Computed values

Crystal; Symmetry; Case; Theory; Remark; Result; experimental value
CdI2-type CoBr2; -; antiferromagnetic order between adjacent (0001) planes; DFT-LDA; -; "largest on-site spin moment 2.207 μB; energy relative to the ferromagnetically initialized state -39.60 meV per Co atom"; CoBr2 (hexagonal, P-3m1): ordered moment 2.8 μB (for Co, neutron diffraction)
AlGaZnO4; R3m; -; GGA-PBE; -; conduction-band effective mass 0.25 mₑ; -
ordered Hf0.8Zr0.2N; R-3m; -; GGA-PBE; doubtful: it includes the strain energy of another functional's geometry; ΔHf -1.9 eV atom⁻¹; -
ZrO2; P42/nmc; -; mBJ; -; conduction-band effective mass 1.01 mₑ; -
AgS; C2/c; -0.8% (001) biaxial strain; GGA-PBEsol; -; V/N 19 Å3/atom; -
PbCu2S2; I4/mmm; -; r²SCAN; doubtful; "directionally averaged hole effective mass (harmonic mean) 0.429 mₑ; G_VRH 23.85 GPa; Young's modulus E in the Hill approximation 64.98 GPa; ν (Hill average) 0.362; polycrystalline longitudinal sound velocity 3.865 km s⁻¹; transverse acoustic velocity vT in polycrystalline form 1.796 km s⁻¹"; -
Cs2Ni3ZrF12; R-3m; -; GGA-PBE; doubtful; conduction-band effective mass 3.37 mₑ; -
Pb2SSe; R-3m; -; GGA-PBE; -; "unit-cell parameter a 4.322 Å; lattice parameter c 21.18 Å; mass density 7.641 g/cm3; average nearest-neighbor distance ⟨dNN⟩ 3.037 Å"; -
LaH2; Fm-3m; using the LuH2 cell parameters; r²SCAN; -; calculated electronic band gap 0.0 eV; -
CsKWF6; P42/mmc; -; PET-MAD-S 1.6 (machine-learned potential); -; "highest Γ-point phonon frequency of the simulation cell 628.4 cm^-1; relative energy E_rel (reference: F-43m ordering) -10.87 meV per atom"; -
Tl4Ga4SSe7; P3m1; at 2 GPa; PBE+D3(BJ); -; V/N 25 Å3/atom; -
ZrTiSi4; F222; -; PBE+rVV10L; -; near-Fermi-level density of states (DOS, window half-width ≈ 0.2 eV) 0.350 states/eV per atom; -